Calculated properties

niobium carbide [Fm3̄m, no. 225], vacancy-assisted Be migration, at a C lattice site with a paired C vacancy, rich limits bounded by the pure elements or by spontaneously forming vacancies, no competing compounds included; r²SCAN (remark: this method missed its lab check; sensitive to the numerical settings; diffusion in real samples may be far faster); activation energy of diffusion with equilibrium vacancies, Nb-rich 2.44 eV; activation energy of diffusion with equilibrium vacancies, C-rich 2.50 eV
nickel disilicide [Fm3̄m, no. 225], vacancy-assisted Au migration, at a Si lattice site with a paired Si vacancy, rich limits bounded by the pure elements or by spontaneously forming vacancies, no competing compounds included; PBEsol on r2SCAN geometries (remark: the same calculation in r2SCAN missed its lab check; diffusion in real samples may be far faster); activation energy of diffusion with equilibrium vacancies, Ni-rich 1.61 eV; activation energy of diffusion with equilibrium vacancies, Si-rich 2.29 eV
N3 Nb4 [I4/mmm, no. 139], vacancy-assisted Ge migration, at a Nb lattice site with a paired Nb vacancy, rich limits bounded by the pure elements or by spontaneously forming vacancies, no competing compounds included; r²SCAN (remark: this method missed its lab check; diffusion in real samples may be far faster); activation energy of diffusion with equilibrium vacancies, Nb-rich 4.83 eV; activation energy of diffusion with equilibrium vacancies, N-rich 3.20 eV
Ti2CN [I41/amd], Mg migration by the vacancy mechanism, an ordered alloy, on Ti's site, paired with a vacancy of Ti; optB86b-vdW on r2SCAN geometries (remark: the same calculation in r2SCAN missed its lab check; diffusion in real samples may be far faster); diffusion activation energy at the equilibrium vacancy concentration, bulk Ti reference 10.23 eV
niobium [Im3̄m, no. 229], vacancy-assisted Os migration, Nb-site substitutional–vacancy pair, vacancy also on the Nb site; r²SCAN (remark: this method missed its lab check on differences between solutes); activation energy for diffusion including vacancy formation, thermal equilibrium vacancies 4.67 eV; activation energy of diffusion at a fixed vacancy concentration 1.89 eV
dinickel silicide [Pnma, no. 62], vacancy-assisted Cu migration, substitutional on the Ni site, paired with a Ni vacancy, b < a < c setting, chemical potentials limited by the elemental phases or spontaneous vacancy formation, competing compounds neglected; optB86b-vdW on r2SCAN geometries (remark: the same calculation in r2SCAN missed its lab check; diffusion in real samples may be far faster); activation energy of diffusion with equilibrium vacancies, Ni-rich 2.24 eV; activation energy of diffusion with equilibrium vacancies, Si-rich 1.43 eV
tantalum carbide [Fm3̄m, no. 225], vacancy-assisted Be migration, at a Ta lattice site with a paired Ta vacancy, rich limits bounded by the pure elements or by spontaneously forming vacancies, no competing compounds included; optB86b-vdW on r2SCAN geometries (remark: the same calculation in r2SCAN missed its lab check; the lowest pair isn't fully relaxed; diffusion in real samples may be far faster); activation energy of diffusion with equilibrium vacancies, Ta-rich 7.32 eV; activation energy of diffusion with equilibrium vacancies, C-rich 6.73 eV
Al3 Ni2 [P3̄m1, no. 164], vacancy-assisted Ga migration, at an Al lattice site with a paired Al vacancy, rich limits bounded by the pure elements or by spontaneously forming vacancies, no competing compounds included; r²SCAN (remark: this method missed its lab check; an upper bound; diffusion in real samples may be far faster); activation energy of diffusion with equilibrium vacancies, Ni-rich 2.88 eV; activation energy of diffusion with equilibrium vacancies, Al-rich 3.95 eV
Mo2C [Pbcn], Fe migration by the vacancy mechanism, on Mo's site, paired with a vacancy of Mo, axes a < c < b, rich limits set by the pure elements or spontaneous vacancies, ignoring other compounds; r²SCAN (remark: this method missed its lab check; diffusion in real samples may be far faster); activation energy of diffusion with equilibrium vacancies, Mo-rich 4.95 eV; activation energy of diffusion with equilibrium vacancies, C-rich 4.69 eV
rhodium aluminide [Pm3̄m, no. 221], vacancy-assisted Ga migration, at an Al lattice site with a paired Al vacancy, rich limits bounded by the pure elements or by spontaneously forming vacancies, no competing compounds included; r²SCAN (remark: this method missed its lab check; diffusion in real samples may be far faster); activation energy of diffusion with equilibrium vacancies, Rh-rich 2.10 eV; activation energy of diffusion with equilibrium vacancies, Al-rich 3.88 eV
zirconium carbide [Fm3̄m, no. 225], vacancy-assisted Ge migration, at a Zr lattice site with a paired Zr vacancy, rich limits bounded by the pure elements or by spontaneously forming vacancies, no competing compounds included; RPBE on r2SCAN geometries (remark: the same calculation in r2SCAN missed its lab check; a lower path may be missing; diffusion in real samples may be far faster); activation energy of diffusion with equilibrium vacancies, Zr-rich 8.32 eV; activation energy of diffusion with equilibrium vacancies, C-rich 7.45 eV
Al1 Os1 [Pm3̄m, no. 221], vacancy-assisted Na migration, at an Al lattice site with a paired Al vacancy, rich limits bounded by the pure elements or by spontaneously forming vacancies, no competing compounds included; PBEsol on r2SCAN geometries (remark: the same calculation in r2SCAN missed its lab check; a lower, disordered structure isn't counted; diffusion in real samples may be far faster); activation energy of diffusion with equilibrium vacancies, Os-rich 5.11 eV; activation energy of diffusion with equilibrium vacancies, Al-rich 5.82 eV
hafnium carbide [Fm3̄m, no. 225], vacancy-assisted Os migration, at a Hf lattice site with a paired Hf vacancy, rich limits bounded by the pure elements or by spontaneously forming vacancies, no competing compounds included; RPBE on r2SCAN geometries (remark: the same calculation in r2SCAN missed its lab check; a lower path may be missing; diffusion in real samples may be far faster); activation energy of diffusion with equilibrium vacancies, Hf-rich 11.11 eV; activation energy of diffusion with equilibrium vacancies, C-rich 9.99 eV
CoSi2 [Fm-3m], Ni migration by the vacancy mechanism, starting from Ni on Si's site and a vacancy of Si, whose lowest pair has Ni moved to Co's site, rich limits set by the pure elements or spontaneous vacancies, ignoring other compounds; RPBE on r2SCAN geometries (remark: the same calculation in r2SCAN missed its lab check; an upper bound; a lower path may be missing; diffusion in real samples may be far faster); activation energy of diffusion with equilibrium vacancies, Co-rich 2.66 eV; activation energy of diffusion with equilibrium vacancies, Si-rich 3.28 eV
osmium [P6₃/mmc, no. 194], vacancy-assisted Zn migration, Os-site substitutional–vacancy pair, vacancy also on the Os site; RPBE on r2SCAN geometries (remark: the same calculation in r2SCAN missed its lab check on differences between solutes); activation energy for diffusion including vacancy formation, thermal equilibrium vacancies 5.52 eV; activation energy of diffusion at a fixed vacancy concentration 2.45 eV
niobium disilicide [P6₂22, no. 180], vacancy-assisted Sb migration, at a Si lattice site with a paired Si vacancy, rich limits bounded by the pure elements or by spontaneously forming vacancies, no competing compounds included; r²SCAN (remark: this method missed its lab check; diffusion in real samples may be far faster); activation energy of diffusion with equilibrium vacancies, Nb-rich 2.15 eV; activation energy of diffusion with equilibrium vacancies, Si-rich 2.95 eV